Computed values

Q: What does r2SCAN + Boltzmann transport give for smooth, clean C49-TiSi₂(110) surface, Si-terminated (as-cut spacing of 0.40 Å from the top layer to the (Si) layer below, primitive surface cell) (remark: this method missed its lab check on pure metals)?
A: The non-specularity 1 − p of electron scattering (0 if specular) is 0.880, the Δρ·d per surface, thick-film limit, averaged over current directions is 49.82 μΩ cm nm, the resistivity increase due to surface scattering times film thickness, per surface, for thick films carrying current along [001] is 25.14 μΩ cm nm, the resistivity increase due to surface scattering times film thickness, per surface, for thick films carrying current along [11̄0] is 74.44 μΩ cm nm, the degree of diffuse electron scattering 1 - p without relaxation (0 when purely specular) is 0.863 and the surface-scattering contribution to the resistivity–thickness product per surface, thick-film limit, for fully diffuse scattering (p = 0) is 56.64 μΩ cm nm.

Task: estimate the r2SCAN + Boltzmann transport result for the (001) surface of MnP-type NiSi with one Cl atom per periodic cell adsorbed on its terminating Si plane (cleaved so that the top layer lies 0.59 Å above the next layer, (Ni), surface cell of 103 Å²) (remark: this method missed its lab check on pure metals; the bare face reconstructs in this cell).
Answer: non-specularity 1 − p of electron scattering (0 if specular) 0.453, Δρ·d per surface, thick-film limit, averaged over current directions 8.01 μΩ cm nm, resistivity increase due to surface scattering times film thickness, per surface, for thick films carrying current along [010] 9.39 μΩ cm nm, resistivity increase due to surface scattering times film thickness, per surface, for thick films carrying current along [100] 6.60 μΩ cm nm, non-specular (diffuse) scattering cross section per defect 2.8 Å² and Δ(ρt)/n_d with n_d in nm⁻² (clean surface as reference) 0.49 μΩ cm nm

Task: estimate the PBEsol + spin-orbit coupling + Boltzmann transport result for fcc Ir(100) with a F coverage of 7.6 atoms/nm², randomly deposited and annealed (sample-averaged (N = 2), 118 Å² surface area per cell) (remark: the same calculation in r2SCAN missed its lab check).
Answer: non-specularity 1 − p of electron scattering (0 if specular) 0.790 and one surface's contribution to (ρ − ρ_0)d in a thick film 6.07 μΩ cm nm

Task: estimate the PBEsol + Boltzmann transport result for I4/mmm Pt2Si(112) roughened by a half-monolayer strip of its own atoms between two straight steps (step-step distance approx. 11.2 Å, in-plane cell area 91 Å²) (remark: the same calculation in r2SCAN missed its lab check on pure metals).
Answer: non-specularity 1 − p of electron scattering (0 if specular) 0.894, Δρ·d per surface, thick-film limit, averaged over current directions 26.97 μΩ cm nm, surface-scattering resistivity × thickness per surface of a thick film, for transport along the steps in the [111̄] direction 20.05 μΩ cm nm and surface-induced resistivity increment times thickness, Δρ_s·d, per surface (thick film, transport along [11̄0], perpendicular to the steps) 33.85 μΩ cm nm